Calculated properties

We ran RPBE on r²SCAN+rVV10 geometries on a short-circuited Ru(0001)/ZrO2(111)/Ru(0001) capacitor with a polar Pca2_1 film (6 cation planes thick, hcp Ru strained to fit the film, abrupt single-domain model, polarization counted from cubic fluorite, with 1/2 N added for each outermost cation at its top interface, at the top electrode) (remark: the same calculation in r2SCAN+rVV10 missed its lab check; includes any change in the interface's bonding) and found that its Φn(P away from electrode) − Φn(P toward electrode) is -0.11 eV.
When a shorted FeCAP made of (001)-oriented Pca21 Hf0.5Zr0.5O2 and (111)-oriented, nitrogen-terminated TiN electrodes (8 cation planes thick, ordered alloy, rock-salt TiN strained to fit the film, abrupt single-domain model, polarization counted from cubic fluorite, with 1/2 H added for each outermost cation at its top interface, at the top electrode) is calculated with TASK on r²SCAN+rVV10 geometries (remark: the same calculation in r2SCAN+rVV10 missed its lab check; an electrode reconstructed; includes any change in the interface's bonding), the Φn(P away from electrode) − Φn(P toward electrode) is -1.99 eV.
When a short-circuited W(110)/Hf0.5Zr0.5O2(001)/W(110) capacitor with a polar Pca2_1 film (8 cation planes thick, ordered alloy, bcc W strained to fit the film, abrupt single-domain model, polarization counted from cubic fluorite, with Al in place of all the outermost cations and 1/2 O removed for each outermost cation at its top interface, at the top electrode) is calculated with PBEsol with a finer k-mesh on r²SCAN+rVV10 geometries (remark: the same calculation in r2SCAN+rVV10 missed its lab check; includes any change in the interface's bonding), the Φn(P away from electrode) − Φn(P toward electrode) is 0.73 eV.
When a short-circuited Mo(110)/ZrO2(001)/Mo(110) capacitor with a polar Pca2_1 film (8 cation planes thick, bcc Mo strained to fit the film, abrupt single-domain model, polarization counted from cubic fluorite, with 1 O removed for each outermost cation at its top interface, at the top electrode) is calculated with TASK on r²SCAN+rVV10 geometries (remark: the same calculation in r2SCAN+rVV10 missed its lab check; includes any change in the interface's bonding), the Φn(P away from electrode) − Φn(P toward electrode) is 0.93 eV.
We ran r²SCAN+rVV10 on a shorted FeCAP made of (001)-oriented Pca21 ZrO2 and (0001)-oriented, boron-terminated ZrB2 electrodes (monodomain ferroelectric 8 cation layers thick, AlB2-phase ZrB2 strained to be commensurate with it, sharp interfaces, zero of polarization at cubic fluorite) (remark: this method missed its lab check; includes any change in the interface's bonding) and found that its Φn(P away from electrode) − Φn(P toward electrode) is -0.48 eV and its effective screening length of the electrodes is -0.034 Å.
When a polar o-phase (Pca21) Hf0.5Zr0.5O2 (111) layer between two grounded Ir (111) contacts (6 cation planes thick, ordered alloy, fcc Ir strained to fit the film, abrupt single-domain model, polarization counted from cubic fluorite, with 1/2 H added for each outermost cation at its top interface, at the top electrode) is calculated with PBEsol with a finer k-mesh on r²SCAN+rVV10 geometries (remark: the same calculation in r2SCAN+rVV10 missed its lab check; includes any change in the interface's bonding), the Φn(P away from electrode) − Φn(P toward electrode) is 0.16 eV.
We ran PBEsol with a finer k-mesh on r²SCAN+rVV10 geometries on a short-circuited W(110)/ZrO2(001)/W(110) capacitor with a polar Pca2_1 film (t = 8 cation planes, W (bcc) strained to film, abrupt, single-domain, P relative to Fm-3m fluorite) (remark: the same calculation in r2SCAN+rVV10 missed its lab check; includes any change in the interface's bonding) and found that its Φn(P away from electrode) − Φn(P toward electrode) is -0.35 eV.
We ran PBEsol on r²SCAN+rVV10 geometries on a wurtzite Al0.67Sc0.33N(0001) film sandwiched between two Mo(110) electrodes under short-circuit boundary conditions (8 cation planes thick, ordered alloy with zigzag chains of the rarer cation, bcc Mo strained to fit the film, abrupt single-domain model, with 1/3 H added for each outermost cation at its top interface, at the top electrode) (remark: the same calculation in r2SCAN+rVV10 missed its lab check; includes any change in the interface's bonding) and found that its Φn(P away from electrode) − Φn(P toward electrode) is -0.30 eV.
When a wurtzite Al0.67Sc0.33N(0001) film sandwiched between two Pt(111) electrodes under short-circuit boundary conditions (8 cation planes thick, ordered alloy with zigzag chains of the rarer cation, fcc Pt strained to fit the film, abrupt single-domain model, with W in place of the metal of the electrode's first plane at its top interface, at the bottom electrode) is calculated with PBEsol with a finer k-mesh on r²SCAN+rVV10 geometries (remark: the same calculation in r2SCAN+rVV10 missed its lab check; an electrode reconstructed; includes any change in the interface's bonding), the Φn(P away from electrode) − Φn(P toward electrode) is -0.46 eV.
We ran RPBE on r²SCAN+rVV10 geometries on a shorted capacitor of polar (Pca21) Hf0.5Zr0.5O2 (111) between Ru(0001) electrodes (6 cation planes thick, ordered alloy, hcp Ru strained to fit the film, abrupt single-domain model, polarization counted from cubic fluorite, with Hf in place of all the outermost cations at its top interface, at the top electrode) (remark: the same calculation in r2SCAN+rVV10 missed its lab check; includes any change in the interface's bonding) and found that its Φn(P away from electrode) − Φn(P toward electrode) is -0.15 eV.
When a short-circuited Mo(110)/Hf0.5Zr0.5O2(001)/Mo(110) capacitor with a polar Pca2_1 film (t = 8 cation layers, ordered alloy, εxx = εyy = +2%, bcc Mo strained to film, monodomain, abrupt interfaces, P = 0 for cubic fluorite) is calculated with PBEsol with a finer k-mesh on r²SCAN+rVV10 geometries (remark: the same calculation in r2SCAN+rVV10 missed its lab check; includes any change in the interface's bonding), the Φn(P away from electrode) − Φn(P toward electrode) is -0.16 eV.